Sc(cyclo[CCHCHCHCH])(Me-amd)Cp adsorbed on Sc/Si-terminated ScSi(010) (axes c < a < b), Me-amd: N,N'-dimethylacetamidinate by rev-vdW-DF2 (remark: an adsorbate's ring lies on the surface, and has nearly left its metal) → longest carbon-nitrogen bond length in the adsorbate 1.47 Å, longest scandium-carbon bond length in the adsorbate 2.63 Å, longest C-C bond length in the adsorbate 1.50 Å